DFT results

EAM (force field) gives tetragonal Co₄Cu₃ (I4/mmm) a single-crystal elastic constant C44 of 89.38 GPa, a ν (Hill average) of 0.318, a longitudinal wave velocity of the polycrystalline aggregate of 5.004 km/s, a transverse elastic wave velocity in the polycrystal of 2.584 km/s and a Debye characteristic temperature from elastic data of 382.2 K.
MACE-MPA-0 (machine-learned potential) predicts that trigonal Hf₆SiAs₂ (P3) has a single-crystal elastic constant C44 of 100.4 GPa, a ν (Hill average) of 0.297, a longitudinal wave velocity of the polycrystalline aggregate of 4.523 km/s, a transverse elastic wave velocity in the polycrystal of 2.432 km/s and a Debye characteristic temperature from elastic data of 303.8 K.